{"formula": "La2ZnO4", "sg": "I4/mmm, No. 139", "xc": "HSE06", "theoretical min. direct gap [eV]": 2.962, "hole effective mass (harmonic mean over directions) [m_e]": 0.693, "Voigt–Reuss–Hill shear modulus [GPa]": 58.42, "Hill-averaged Young's modulus [GPa]": 153.1, "elastic constant C11 [GPa]": 229.0, "elastic constant C12 [GPa]": 162.2}
{"formula": "YInAl2N4", "sg": "I-4, No. 82", "case": "+1.5% equibiaxial strain in (001)", "xc": "LDA", "volume [A^3/atom]": 12.9}
{"formula": "Cs2TlVSe4", "sg": "I-42m, No. 121", "case": "pressure: 1 GPa", "xc": "PBEsol", "remark": "without LO-TO splitting", "maximum zone-center phonon frequency (no LO-TO splitting) [cm^-1]": 385}
{"formula": "In3Te2S2", "sg": "C2/m, No. 12", "xc": "PET-OMat-S (machine-learned potential)", "volume [A^3/atom]": 27.6}
{"formula": "ordered K0.5Rb1.5PdH2", "sg": "Amm2, No. 38", "case": "-1.6% [010] uniaxial strain", "xc": "PBEsol", "volume [A^3/atom]": 22.0}
{"formula": "NbTi2Ru3", "sg": "P4/mmm, No. 123", "xc": "OFR2", "formation energy [eV/atom]": -0.60}
{"formula": "chalcopyrite copper gallium ditelluride", "case": "uniaxially strained by +3% along [100], zero transverse strain", "xc": "PBEsol", "E(ε) − E(0) [meV per atom]": 5.793, "uniaxial stress (tension positive) [GPa]": 2.275}
{"formula": "TiMoGeC3", "sg": "P3m1, No. 156", "case": "+1.6% biaxial (0001) strain at constant perpendicular cell length", "xc": "LDA", "theoretical bandgap energy [eV]": 0.00}